Computed values

Crystal; Space group; Case; Theory; Remark; Result
m-HfO2(001) on a-SiO2; -; "O atom (bonded to 2 Si at 1.61 Å with an angle of 158°; 2.6 Å from the defect's centre; 2.7 Å into the amorphous SiO2 from the interface) at interstitial H (charge -1; 3.1 Å into the amorphous SiO2 from the interface) in a stack"; PBEsol ΔSCF on HSE06 geometries; "atoms' shifts narrowly missed their lab check; one small model of the interface"; "O 1s core-level shift (CLS) referenced to the same atom in the defect-free cell -0.23 eV; initial-state contribution to the O 1s core-level shift relative to the same atom without the defect -0.21 eV; final-state contribution to the O 1s core-level shift relative to the same atom without the defect -0.02 eV"
HfO2/SiO2 on a (001)-oriented silicon substrate; -; "added O atom (bonded to 2 Si at 1.61 to 1.65 Å with an angle of 137°; 0.8 Å into the Si from the Si/SiO2 interface at the channel's upper face) at interstitial O (charge 0; 0.8 Å into the Si from the Si/SiO2 interface at the channel's upper face) in a stack"; HSE06 ΔSCF; "atoms' shifts narrowly missed their lab check; one small model of the interface; includes this model's interface dipole"; O 1s binding energy shift with respect to the average peak position within the amorphous SiO2 on top of the channel without the defect -1.11 eV
HfO2/SiO2 on Si0.75Ge0.25(001) strained to Si; -; "O atom (bonded to 2 Si at 1.64 to 1.65 Å with an angle of 137°; 2.6 Å from the defect's centre; 0.2 Å into the Si0.75Ge0.25 from the Si0.75Ge0.25/SiO2 interface at the channel's lower face) at interstitial H (charge +1; 1.4 Å into the amorphous SiO2 from the Si0.75Ge0.25/SiO2 interface at the channel's lower face) in a stack"; r2SCAN ΔSCF on HSE06 geometries; "atoms' shifts narrowly missed their lab check; one small model of the interface; the alloy is an ordered stand-in; not converged with the cell's size; includes this model's interface dipole"; O 1s binding energy shift with respect to the average peak position within the amorphous SiO2 on top of the channel without the defect -1.07 eV
amorphous Ga-Zn mixed oxide with a molar Ga-to-Zn ratio of 1:1; -; "O atom (neighbours Ga at 1.81 Å (which has 4 O), Zn at 1.98 Å (4 O), Zn at 2.01 Å (4 O); 3.98 Å from the defect) at interstitial H (charge -1; as H on metal; nearest metals Zn at 1.6 Å, Zn at 2.0 Å, Zn at 3.2 Å, Ga at 3.2 Å and Zn at 3.5 Å)"; HSE06 ΔSCF on r2SCAN geometries; "not checked against measurements; a learned potential made the glass; usually not the lowest form at this charge; without the cell's charged background, about 0.2 eV higher per unit of positive charge"; core-electron binding energy shift ΔCEBE of O 1s from the O mean in the defect-free film -0.59 eV
hexagonal boron nitride; -; O substituting for N next to a B antisite on the N site, at the measured lattice, charge -1, atom: O with 3 B at 1.44 to 1.59 Å, part of the defect; r2SCAN ΔSCF; such values missed their lab check; "O 1s core-level shift with respect to O_N in the +1 charge state -2.56 eV; initial-state term of ΔEB(O 1s) (reference: O on the N site, defect charge +1) -2.39 eV; O 1s XPS shift due to final-state effects (referenced to oxygen substituting for nitrogen in the +1 charge state) -0.17 eV"
amorphous Ga-Zn mixed oxide with a molar Ga-to-Zn ratio of 2:1; -; "O atom (neighbours Ga at 1.82 Å (which has 4 O), Ga at 1.88 Å (5 O), Zn at 1.97 Å (5 O); 2.64 Å from the defect) at an O vacancy holding one H (charge -1; as H on metal; the missing O was bonded to 2 Ga and 1 Zn; nearest metals Ga at 1.7 Å, Zn at 2.0 Å, Ga at 2.5 Å, Zn at 3.0 Å and Ga at 3.1 Å)"; HSE06 ΔSCF on r2SCAN geometries; "not checked against measurements; a learned potential made the glass; metals trap two of the electrons; without the cell's charged background, about 0.2 eV higher per unit of positive charge"; core-electron binding energy shift ΔCEBE of O 1s from the O mean in the defect-free film -0.49 eV
monoclinic gallium oxide; -; vacancy on the O sublattice next to Li substituting for Ga, charge -2, on the O site with 3 Ga at 1.84 to 1.94 Å and the Ga site with 6 O at 1.94 to 2.07 Å, atom: O with 2 Ga at 1.79 to 1.87 Å and 1 Li at 1.96 Å, 2.0 Å from the defect; HSE06 ΔSCF on r2SCAN geometries; such values missed their lab check; "O 1s binding energy shift with respect to the corresponding site in the pristine bulk -1.57 eV; O 1s BE shift referenced to the mean over O sites in the pristine host -1.80 eV"
orthorhombic Hf0.5Zr0.5O2 MIM structure with W(001) electrodes; -; "O atom (bonded to 2 Zr at 2.02 to 2.15 Å and 1 Hf at 2.29 Å; 2.1 Å from the defect's centre; 4.0 Å into the orthorhombic Hf0.5Zr0.5O2 from the electrode's outer plane that the polarization points towards) at an O vacancy (2.0 Å into the orthorhombic Hf0.5Zr0.5O2 from the electrode's outer plane that the polarization points towards) in a stack"; r2SCAN ΔSCF; "atoms' shifts narrowly missed their lab check; one small model of the interface; the shift's zero is unsure by a few tenths of an eV"; O 1s BE shift with respect to the mean pristine orthorhombic Hf0.5Zr0.5O2 line between 3 and 5.5 Å from the metal -0.44 eV
amorphous SiO2 film on amorphous InGaZnO4; -; "O atom (bonded to 1 W at 1.81 Å, 1 Ga at 1.91 Å and 1 In at 2.34 Å; bonded to the added W; 6.3 Å into the amorphous InGaZnO4 from the other interface) at W on Ga's site with added H (charge +4; 6.8 Å into the amorphous InGaZnO4 from the interface) in a stack"; HSE06 ΔSCF; "atoms' shifts narrowly missed their lab check; one small model of the interface; includes a wider rearrangement of the stack; an unsure alignment"; O 1s core-level shift (CLS) referenced to the same atom in the defect-free cell 2.06 eV
bare h-La2O3(0001); -; "O atom (bonded to C; O-C 1.14 Å) of intact adsorbed Mo(CO)6, coverage 0.83 per nm²"; HSE06 ΔSCF on r2SCAN+rVV10 geometries; "its lab check passed, but had no case like this; the substrate's O line converged slowly; a bond of the surface opens; a little less sure, as it converged slowly"; oxygen 1s core-electron binding energy shift (ΔCEBE) from the same level in the substrate 5.11 eV
bare Rh(111); -; "O atom (in C3NiO3; bonded to C; O-C 1.17 Å; one of 2 alike) of the adsorbed product of the step Ni(CO)4 → Ni(CO)3* + CO*, coverage 1.01 per nm²"; PBEsol ΔSCF on r2SCAN+rVV10 geometries; "not checked against measurements; the product may have lower forms"; O 1s binding energy shift relative to O bonded to C in gas-phase Ni(CO)4 (work function of the adsorbate-free surface added) -3.74 eV
HfZrO4; Pc; Ga on Hf's site next to Sr on Hf's site, polar orthorhombic phase, Hf and Zr in alternate (001) planes, charge -3, atom: O with 1 Ga at 1.89 Å, 1 Zr at 2.00 Å and 1 Sr at 2.35 Å, 1.9 Å from the defect; r2SCAN ΔSCF; such values missed their lab check; "O 1s binding energy shift with respect to the corresponding site in the pristine bulk -0.80 eV; O 1s BE shift referenced to the mean over O sites in the pristine host -1.02 eV; O 1s initial-state CLS vs. the equivalent site in defect-free bulk -0.75 eV; final-state contribution to the O 1s core-level shift relative to the same site in the perfect crystal -0.05 eV"
amorphous In-Ga mixed oxide with a molar In-to-Ga ratio of 1:5; -; "O atom (neighbours Ga at 1.86 Å (which has 4 O), Ga at 1.89 Å (3 O), In at 2.13 Å (6 O); 2.42 Å from the defect) at an O vacancy holding one H (charge -1; as H on metal; the missing O was bonded to 1 In and 2 Ga; nearest metals Ga at 1.4 Å, Ga at 1.6 Å, In at 2.4 Å, Ga at 2.9 Å and Ga at 3.4 Å)"; LAK ΔSCF on r2SCAN geometries; "not checked against measurements; a learned potential made the glass; metals trap two of the electrons, and in HSE06 such forms are almost never as stable as charge +1; without the cell's charged background, about 0.2 eV higher per unit of positive charge"; core-electron binding energy shift ΔCEBE of O 1s from the O mean in the defect-free film -0.75 eV
a-In–Ga–Zn–O with cation ratio In:Ga:Zn = 1:2:1; -; "O atom (neighbours Ga at 1.78 Å (which has 4 O), Ga at 1.80 Å (4 O); 3.77 Å from the defect) at an O vacancy (charge 0; the missing O was bonded to 1 In and 2 Ga; nearest metals Ga at 1.4 Å, Ga at 1.5 Å, In at 3.3 Å, In at 3.4 Å and Ga at 3.5 Å)"; r2SCAN ΔSCF; "not checked against measurements; a learned potential made the glass; includes a lasting rearrangement of the glass"; core-electron binding energy shift ΔCEBE of O 1s from the O mean in the defect-free film -0.52 eV
rutile TiO2; P42/mnm; Ag on Ti's site, charge +1, atom: O with 2 Ti at 1.95 to 2.01 Å and 1 Ag at 2.00 Å, 2.0 Å from the defect; HSE06 ΔSCF on r2SCAN geometries; "such values missed their lab check; metastable, as the same atoms form a lower defect"; binding-energy shift of the O 1s photoemission peak from its position in the defect-free material 0.14 eV
SiO2-on-Si3N4 structure; -; "O atom (bonded to 2 Si at 1.61 Å with an angle of 149°; 4.4 Å from the defect's centre; 3.8 Å into the amorphous SiO2 from the interface) at a Si dangling bond (backed by two N and one O) with added O (charge -1; 0.1 Å into the amorphous Si3N4 from the interface) in a stack"; PBEsol ΔSCF on HSE06 geometries; "atoms' shifts narrowly missed their lab check; one small model of the interface; a lower structure may be missing"; "O 1s core-level shift (CLS) referenced to the same atom in the defect-free cell -0.40 eV; initial-state contribution to the O 1s core-level shift relative to the same atom without the defect -0.43 eV; final-state contribution to the O 1s core-level shift relative to the same atom without the defect 0.03 eV"